| crystal | space group | functional | electron effective mass [electron masses] |
|---|---|---|---|
| Rb3Co2PaO6 | C2/m | r2SCAN+U | 8.50 |
| In2HfF6 | P-3m1 | r2SCAN+rVV10 | 0.63 |
| KAlTe2 | C2/c | r2SCAN+rVV10 | 0.55 |
| C18H20N8O2Pt | P-1 | r2SCAN+rVV10 | 5.70 |
| AlMoO3 | P21/m | r2SCAN+U | 0.87 |
| LiSr2ScB4O10 | P21/c | DFT (r2SCAN) | 8.40 |
| Na2LaHgF8 | P-1 | DFT (r2SCAN) | 10.00 |
| Bi3MnO6 | Cmc21 | r2SCAN+U | 2.80 |
| C6H18N4O7S2 | P-1 | r2SCAN+rVV10 | 10.00 |
| NdDyS3 | Pnma | DFT (r2SCAN) | 0.40 |
| Ba2SrCrN4 | Pmmn | DFT (r2SCAN) | 0.87 |
| KTl2MoF6 | Fm-3m | r2SCAN+U | 0.53 |
| Y4OsBr4 | C2/c | r2SCAN+rVV10 | 3.00 |
| BaTe2 | I4/mcm | r2SCAN+rVV10 | 0.46 |
| K4CoMo4O15 | P-1 | r2SCAN+U | 21.00 |
| C13H12N2O5 | P-1 | r2SCAN+rVV10 | 6.40 |